Computed values

We ran r2SCAN on an O atom (neighbours Ga at 2.04 Å (which has 5 O), In at 2.07 Å (5 O), In at 2.24 Å (4 O), In at 2.27 Å (5 O); 2.57 Å from the defect) at an O vacancy holding one H (charge -1; as H on metal; the missing O was bonded to 4 In; nearest metals In at 2.1 Å, In at 2.2 Å, In at 2.3 Å, In at 2.4 Å and Ga at 2.7 Å) in amorphous indium-gallium oxide (2:1 In:Ga) (remark: such values missed their lab check; a learned potential made the glass; it may ionize in a larger cell; metals trap two of the electrons, and in HSE06 such forms are almost never as stable as charge +1) and found that its C_Q(¹⁷O) is -2.32 MHz and its η (EFG) is 0.20. When an O atom (bonded to 3 Ga; 3.39 Å from the defect) at an O vacancy holding one H (charge +1; as H on metal; the missing O was bonded to 3 Ga; nearest metals Ga at 1.8 Å, Ga at 1.9 Å, Ga at 2.9 Å, Ga at 3.5 Å and Zn at 3.5 Å) in amorphous gallium-zinc oxide (2:1 Ga:Zn) is calculated with HSE06 on r2SCAN geometries (remark: such values missed their lab check; a learned potential made the glass), the C_Q(¹⁷O) is 3.25 MHz. We ran HSE06 on r2SCAN geometries on an O atom (bonded to 2 Ga and 1 Zn; 3.59 Å from the defect) at an O vacancy (charge 0; the missing O was bonded to 2 In, 1 Ga and 1 Zn; nearest metals In at 1.7 Å, Ga at 1.8 Å, Zn at 2.2 Å, In at 2.4 Å and In at 3.4 Å) in In-Ga-Zn oxide (amorphous, 3:2:1 metal atomic ratio) (remark: such values missed their lab check; a learned potential made the glass) and found that its C_Q(¹⁷O) is 5.73 MHz. When an O atom (bonded to 3 In and 1 Ga at 1.89 to 2.33 Å) in amorphous indium-gallium oxide (1:5 In:Ga) (quenched, defect-free, sample ID 5) is calculated with LAK on r2SCAN geometries (remark: such values missed their lab check; a learned potential made the glass), the C_Q(¹⁷O) is -3.37 MHz. We ran r2SCAN with semicore states on an O atom (bonded to 2 In and 1 Zn at 2.04 to 2.15 Å) in In-Ga-Zn oxide (amorphous, 1:2:1 metal atomic ratio) (quenched, defect-free, sample ID 5) (remark: such values missed their lab check; a learned potential made the glass) and found that its C_Q(¹⁷O) is -2.76 MHz. When an O atom (bonded to 1 Ga and 2 Zn at 1.83 to 2.00 Å) in In-Ga-Zn oxide (amorphous, 2:1:2 metal atomic ratio) (quenched, defect-free, sample ID 5) is calculated with r2SCAN with semicore states (remark: such values missed their lab check; a learned potential made the glass), the C_Q(¹⁷O) is 2.19 MHz. When an O atom (bonded to 3 In and 1 Ga; 2.84 Å from the defect) at an O vacancy holding two H (charge +2; as one H on metal and a hydroxyl; the missing O was bonded to 4 In; nearest metals In at 2.1 Å, In at 2.5 Å, In at 2.6 Å, In at 3.1 Å and In at 3.7 Å) in In-Ga-Zn oxide (amorphous, 3:1:1 metal atomic ratio) is calculated with r2SCAN (remark: such values missed their lab check; a learned potential made the glass; the sign means little, as η is near 1), the C_Q(¹⁷O) is -3.42 MHz and the η (EFG) is 0.99. We ran r2SCAN on an O atom (bonded to 1 In and 1 Ga; to 1 In and 2 Ga without the defect; 3.61 Å from the defect) at an O vacancy (charge +2; the missing O was bonded to 1 In and 2 Ga; nearest metals Ga at 2.1 Å, Ga at 2.2 Å, In at 2.9 Å, In at 3.3 Å and Ga at 3.4 Å) in amorphous indium-gallium oxide (1:2 In:Ga) (remark: such values missed their lab check; a learned potential made the glass) and found that its C_Q(¹⁷O) is 4.91 MHz and its η (EFG) is 0.56. We ran r2SCAN with semicore states on an O atom (bonded to 4 In at 2.14 to 2.28 Å) in amorphous indium-zinc oxide (2:1 In:Zn) (quenched, defect-free, sample ID 6) (remark: such values missed their lab check; a learned potential made the glass) and found that its C_Q(¹⁷O) is -2.65 MHz. When an O atom (bonded to 3 In; 3.62 Å from the defect) at an O vacancy holding one H (charge -1; as H on metal; the missing O was bonded to 3 In and 1 Zn; nearest metals In at 1.7 Å, Zn at 1.7 Å, In at 2.1 Å, In at 2.5 Å and Ga at 3.6 Å) in amorphous InGaZnO₄ is calculated with LAK on r2SCAN geometries (remark: such values missed their lab check; a learned potential made the glass; it may ionize in a larger cell; metals trap two of the electrons, and in HSE06 such forms are almost never as stable as charge +1), the C_Q(¹⁷O) is 4.41 MHz. When an O atom (bonded to 3 Ga; 3.43 Å from the defect) at an O vacancy holding one H (charge -1; as H on metal; the missing O was bonded to 3 Ga; nearest metals Ga at 1.5 Å, Ga at 1.8 Å, Ga at 2.2 Å, Ga at 3.3 Å and Ga at 3.4 Å) in amorphous Ga₂O₃ is calculated with LAK on r2SCAN geometries (remark: such values missed their lab check; a learned potential made the glass; metals trap two of the electrons), the C_Q(¹⁷O) is 5.09 MHz. We ran LAK on r2SCAN geometries on an O atom (bonded to 1 In, 1 Ga and 1 Zn at 1.82 to 2.12 Å) in In-Ga-Zn oxide (amorphous, 1:4:1 metal atomic ratio) (quenched, defect-free, sample ID 5) (remark: such values missed their lab check; a learned potential made the glass) and found that its C_Q(¹⁷O) is 5.09 MHz. We ran r2SCAN with semicore states on an O atom (bonded to 3 In at 2.06 to 2.14 Å) (the higher in coupling of 2 such) in amorphous In₂O₃ (quenched, defect-free, sample ID 6) (remark: such values missed their lab check; a learned potential made the glass) and found that its C_Q(¹⁷O) is 5.15 MHz. When an O atom (bonded to 2 In and 2 Zn; 3.93 Å from the defect) at interstitial H (charge +1; as a hydroxyl; nearest metals Zn at 2.4 Å, Zn at 2.4 Å, Zn at 2.6 Å, In at 2.6 Å and In at 2.9 Å) in amorphous In-Zn oxide (In:Zn = 1:3) is calculated with HSE06 on r2SCAN geometries (remark: such values missed their lab check; a learned potential made the glass), the C_Q(¹⁷O) is 2.46 MHz. When an O atom (bonded to 3 Ga; 3.10 Å from the defect) at interstitial H (charge +1; as a hydroxyl; nearest metals Zn at 2.3 Å, Zn at 2.5 Å, Ga at 2.6 Å, Zn at 2.8 Å and Ga at 2.9 Å) in amorphous gallium-zinc oxide (1:2 Ga:Zn) is calculated with LAK on r2SCAN geometries (remark: such values missed their lab check; a learned potential made the glass; includes a lasting rearrangement of the glass), the C_Q(¹⁷O) is -3.56 MHz. When an O atom (bonded to 2 In and 2 Zn; to 1 In and 3 Zn without the defect; 2.80 Å from the defect) at interstitial H (charge -1; as H on metal; nearest metals Zn at 1.7 Å, Zn at 1.7 Å, Zn at 2.6 Å, Zn at 2.7 Å and Zn at 3.0 Å) in In-Ga-Zn oxide (amorphous, 2:1:3 metal atomic ratio) is calculated with LAK on r2SCAN geometries (remark: such values missed their lab check; a learned potential made the glass; usually not the lowest form at this charge; includes a lasting rearrangement of the glass), the C_Q(¹⁷O) is 1.37 MHz.